Calculated properties

Calculations on a vacant Se site in pyrite-type MgSe2 [Pa-3, cubic] (in the growth regime where the defect forms most readily) with r²SCAN with HSE06 band edges yield a formation energy with the Fermi level at midgap of 1.28 eV.
Calculations on vacancy-mediated Be diffusion on the Zn sublattice in zinc telluride [F-43m, cubic] (zinc-blende, 2- charge state) with r2SCAN yield an E_mig for 3D diffusion of 1.59 eV and a highest solute-jump saddle-point energy E_sp of 1.59 eV.
With r²SCAN with HSE06 band edges, we obtain for Si on B's site in BaZn(BO3)F [P-6] an unpaired electron number in the q = +1 state of 0.00, an unpaired electron number in the q = 0 state of 1 and an unpaired electron number in the q = -1 state of 0.00.
Calculations on Cl2FRu [Immm, orthorhombic] with r²SCAN+rVV10 yield a net magnetization of 0.2 μB per atom.